Calculated properties

r²SCAN predicts that an O atom (neighbours Ga at 1.81 Å (which has 4 O), Zn at 1.90 Å (4 O), Zn at 1.93 Å (4 O); 3.65 Å from the defect) at an O vacancy holding one H (charge 0; as H on metal; the missing O was bonded to 1 In, 2 Ga and 1 Zn; nearest metals Ga at 1.8 Å, In at 2.5 Å, Ga at 2.6 Å, Zn at 2.6 Å and Zn at 3.3 Å) in reduced-density amorphous InGaZnO4 (ρ = 5.53 g cm⁻³) (remark: not checked against measurements; a learned potential made the glass; it may ionize in a larger cell; this form is never the stable one in HSE06) has an isotropic ¹⁷O hyperfine coupling of -60.4 MHz, a principal ¹⁷O hyperfine value (smallest in size) of -50.5 MHz, a principal ¹⁷O hyperfine value (middle in size) of -50.7 MHz and a principal ¹⁷O hyperfine value (largest in size) of -80.0 MHz.

HSE06 on r²SCAN geometries predicts that an O atom (neighbours Ga at 1.87 Å (which has 4 O), Ga at 1.88 Å (4 O), Zn at 2.00 Å (3 O); 3.35 Å from the defect) at an O vacancy holding one H (charge 0; as H on metal; the missing O was bonded to 2 Ga and 1 Zn; nearest metals Ga at 1.8 Å, Zn at 2.0 Å, Ga at 2.9 Å, Zn at 3.0 Å and Zn at 3.1 Å) in amorphous Ga-Zn-O with Ga:Zn = 1:1 (remark: not checked against measurements; a learned potential made the glass; this form is never the stable one in HSE06) has an isotropic ¹⁷O hyperfine coupling of -61.2 MHz, a principal ¹⁷O hyperfine value (smallest in size) of -51.7 MHz, a principal ¹⁷O hyperfine value (middle in size) of -51.8 MHz and a principal ¹⁷O hyperfine value (largest in size) of -80.0 MHz.

r²SCAN gives an O atom (neighbours Ga at 1.82 Å (which has 3 O), Ga at 1.90 Å (4 O), Ga at 1.96 Å (5 O); 2.89 Å from the defect) at an O vacancy (charge +1; the missing O was bonded to 2 Ga and 1 Zn; nearest metals Ga at 1.9 Å, Zn at 2.0 Å, Ga at 2.2 Å, Ga at 3.2 Å and Ga at 3.5 Å) in amorphous Ga-Zn-O with Ga:Zn = 2:1 (remark: not checked against measurements; a learned potential made the glass; this form is never the stable one in HSE06) an isotropic ¹⁷O hyperfine coupling of -68.0 MHz, a principal ¹⁷O hyperfine value (smallest in size) of -53.0 MHz, a principal ¹⁷O hyperfine value (middle in size) of -54.0 MHz and a principal ¹⁷O hyperfine value (largest in size) of -98.0 MHz.

HSE06 on r²SCAN geometries predicts that an O atom (neighbours Ga at 1.85 Å (which has 3 O), Ga at 1.85 Å (4 O), Zn at 2.00 Å (4 O); 2.86 Å from the defect) at an O vacancy (charge +1; the missing O was bonded to 1 In, 2 Ga and 1 Zn; nearest metals Ga at 1.8 Å, Zn at 2.3 Å, Ga at 2.4 Å, In at 2.5 Å and Ga at 3.6 Å) in amorphous In-Ga-Zn oxide (In:Ga:Zn = 1:2:1) (remark: not checked against measurements; a learned potential made the glass; this form is never the stable one in HSE06) has an isotropic ¹⁷O hyperfine coupling of -46.6 MHz, a principal ¹⁷O hyperfine value (smallest in size) of -33.6 MHz, a principal ¹⁷O hyperfine value (middle in size) of -33.8 MHz and a principal ¹⁷O hyperfine value (largest in size) of -72.3 MHz.

LAK on r²SCAN geometries predicts that an O atom (neighbours Ga at 1.87 Å (which has 4 O), Zn at 2.01 Å (4 O), Zn at 2.03 Å (5 O), Zn at 2.36 Å (4 O); 2.66 Å from the defect) at interstitial H (charge 0; as H on metal; nearest metals Zn at 1.6 Å, Zn at 1.7 Å, Ga at 2.6 Å, Zn at 2.7 Å and Zn at 2.9 Å) in amorphous Ga-Zn oxide (Ga:Zn = 1:2) (remark: a learned potential made the glass; the structure isn't a minimum in HSE06; this form is never the stable one in HSE06) has an isotropic ¹⁷O hyperfine coupling of -21.4 MHz, a principal ¹⁷O hyperfine value (smallest in size) of -8.3 MHz, a principal ¹⁷O hyperfine value (middle in size) of -8.5 MHz and a principal ¹⁷O hyperfine value (largest in size) of -47.2 MHz.

LAK on r²SCAN geometries predicts that an O atom (neighbours In at 2.12 Å (which has 5 O), In at 2.22 Å (5 O), In at 2.24 Å (6 O), In at 2.36 Å (4 O); 3.19 Å from the defect) at an O vacancy (charge +1; the missing O was bonded to 1 In and 2 Ga; nearest metals Ga at 1.8 Å, In at 1.9 Å, Ga at 2.8 Å, Ga at 3.2 Å and Ga at 3.6 Å) in amorphous In-Ga-Zn oxide (In:Ga:Zn = 2:3:1) (remark: not checked against measurements; a learned potential made the glass; this form is never the stable one in HSE06) has an isotropic ¹⁷O hyperfine coupling of -45.8 MHz, a principal ¹⁷O hyperfine value (smallest in size) of -34.7 MHz, a principal ¹⁷O hyperfine value (middle in size) of -34.9 MHz and a principal ¹⁷O hyperfine value (largest in size) of -67.8 MHz.

HSE06 on r²SCAN geometries gives an O atom (neighbours Ga at 1.84 Å (which has 4 O), Ga at 1.84 Å (4 O), Zn at 1.96 Å (3 O); 3.66 Å from the defect) at an O vacancy holding one H (charge 0; as H on metal; the missing O was bonded to 4 Zn; nearest metals Zn at 2.0 Å, Zn at 2.0 Å, Zn at 2.0 Å, Zn at 2.2 Å and Zn at 3.2 Å) in non-crystalline In–Ga–Zn oxide with [In]:[Ga]:[Zn] = 1:3:6 (remark: not checked against measurements; a learned potential made the glass; it may ionize in a larger cell; this form is never the stable one in HSE06) an isotropic ¹⁷O hyperfine coupling of -47.4 MHz, a principal ¹⁷O hyperfine value (smallest in size) of -40.8 MHz, a principal ¹⁷O hyperfine value (middle in size) of -41.0 MHz and a principal ¹⁷O hyperfine value (largest in size) of -60.4 MHz.

LAK on r²SCAN geometries predicts that an O atom (neighbours Zn at 1.90 Å (which has 3 O), Zn at 1.94 Å (4 O), Zn at 2.00 Å (4 O), In at 2.26 Å (5 O); 2.7 Å from the defect) at an O vacancy holding two H (charge +1; as two H on metals; the missing O was bonded to 4 Zn; nearest metals Zn at 1.8 Å, Zn at 1.9 Å, Zn at 2.3 Å, Zn at 2.4 Å and Zn at 3.1 Å) in amorphous In-Zn-O with In:Zn = 1:5 (remark: a learned potential made the glass; the structure isn't a minimum in HSE06; this form is never the stable one in HSE06) has an isotropic ¹⁷O hyperfine coupling of -13.8 MHz, a principal ¹⁷O hyperfine value (smallest in size) of -2.1 MHz, a principal ¹⁷O hyperfine value (middle in size) of -2.1 MHz and a principal ¹⁷O hyperfine value (largest in size) of -37.2 MHz.

r²SCAN gives an O atom (neighbours Ga at 1.84 Å (which has 3 O), Ga at 1.88 Å (4 O), In at 2.20 Å (5 O); 2.05 Å from the defect) at an O vacancy (charge +1; the missing O was bonded to 1 In and 2 Ga; nearest metals Ga at 1.5 Å, Ga at 2.0 Å, In at 2.5 Å, Ga at 3.3 Å and Ga at 3.6 Å) in amorphous In-Ga-O with In:Ga = 1:5 (remark: not checked against measurements; a learned potential made the glass; this form is never the stable one in HSE06) an isotropic ¹⁷O hyperfine coupling of -60.2 MHz, a principal ¹⁷O hyperfine value (smallest in size) of -44.5 MHz, a principal ¹⁷O hyperfine value (middle in size) of -45.5 MHz and a principal ¹⁷O hyperfine value (largest in size) of -90.8 MHz.

r²SCAN predicts that an O atom (neighbours Ga at 1.89 Å (which has 4 O), Ga at 1.91 Å (4 O), In at 2.17 Å (5 O); 3.03 Å from the defect) at an O vacancy (charge +1; the missing O was bonded to 3 In; nearest metals In at 1.8 Å, In at 2.1 Å, In at 2.3 Å, In at 3.1 Å and Ga at 3.3 Å) in non-crystalline In–Ga–Zn oxide with [In]:[Ga]:[Zn] = 2:1:1 (remark: not checked against measurements; a learned potential made the glass; it may ionize in a larger cell; this form is never the stable one in HSE06) has an isotropic ¹⁷O hyperfine coupling of -94.0 MHz, a principal ¹⁷O hyperfine value (smallest in size) of -85.0 MHz, a principal ¹⁷O hyperfine value (middle in size) of -85.0 MHz and a principal ¹⁷O hyperfine value (largest in size) of -112 MHz.

r²SCAN predicts that an O atom (neighbours Zn at 1.91 Å (which has 4 O), Zn at 2.06 Å (4 O), In at 2.10 Å (5 O), In at 2.27 Å (6 O); H at 2.20 Å; 2.2 Å from the defect) at interstitial H (charge 0; as H on metal; nearest metals Zn at 1.6 Å, Zn at 1.9 Å, In at 2.4 Å, Zn at 3.1 Å and Zn at 3.2 Å) in amorphous In-Zn-O with In:Zn = 1:1 (remark: a learned potential made the glass; the structure isn't a minimum in HSE06; this form is never the stable one in HSE06) has an isotropic ¹⁷O hyperfine coupling of -24.5 MHz, a principal ¹⁷O hyperfine value (smallest in size) of -3.6 MHz, a principal ¹⁷O hyperfine value (middle in size) of -3.9 MHz and a principal ¹⁷O hyperfine value (largest in size) of -65.9 MHz.

HSE06 on r²SCAN geometries predicts that an O atom (neighbours Ga at 1.82 Å (which has 3 O), Ga at 1.87 Å (4 O), Ga at 1.99 Å (5 O); 3.69 Å from the defect) at interstitial H (charge 0; as a hydroxyl; nearest metals Ga at 2.2 Å, Ga at 2.6 Å, Ga at 2.7 Å, Ga at 2.7 Å and Ga at 2.7 Å) in a-Ga2O3 (remark: not checked against measurements; a learned potential made the glass; this form is never the stable one in HSE06) has an isotropic ¹⁷O hyperfine coupling of -64.7 MHz, a principal ¹⁷O hyperfine value (smallest in size) of -54.1 MHz, a principal ¹⁷O hyperfine value (middle in size) of -54.5 MHz and a principal ¹⁷O hyperfine value (largest in size) of -85.5 MHz.

HSE06 on r²SCAN geometries gives an O atom (neighbours Ga at 1.89 Å (which has 3 O), Ga at 1.91 Å (4 O), Zn at 2.07 Å (4 O), In at 2.48 Å (6 O); 3.22 Å from the defect) at an O vacancy (charge +1; the missing O was bonded to 2 Ga and 1 Zn; nearest metals Ga at 1.7 Å, Zn at 2.9 Å, Ga at 3.0 Å, Ga at 3.1 Å and Ga at 3.3 Å) in amorphous In-Ga-Zn oxide (In:Ga:Zn = 1:3:2) (remark: not checked against measurements; a learned potential made the glass; this form is never the stable one in HSE06) an isotropic ¹⁷O hyperfine coupling of -55.5 MHz, a principal ¹⁷O hyperfine value (smallest in size) of -45.2 MHz, a principal ¹⁷O hyperfine value (middle in size) of -45.6 MHz and a principal ¹⁷O hyperfine value (largest in size) of -75.7 MHz.

HSE06 on r²SCAN geometries predicts that an O atom (neighbours Zn at 1.96 Å (which has 4 O), In at 2.13 Å (5 O), Zn at 2.18 Å (5 O), In at 2.20 Å (5 O); 2.79 Å from the defect) at an O vacancy (charge +1; the missing O was bonded to 3 In and 2 Zn; nearest metals Zn at 1.8 Å, In at 2.2 Å, In at 2.4 Å, Zn at 2.5 Å and In at 2.7 Å) in amorphous In-Zn-O with In:Zn = 1:2 (remark: not checked against measurements; a learned potential made the glass; it may ionize in a larger cell; this form is never the stable one in HSE06) has an isotropic ¹⁷O hyperfine coupling of -50.7 MHz, a principal ¹⁷O hyperfine value (smallest in size) of -43.3 MHz, a principal ¹⁷O hyperfine value (middle in size) of -43.9 MHz and a principal ¹⁷O hyperfine value (largest in size) of -65.0 MHz.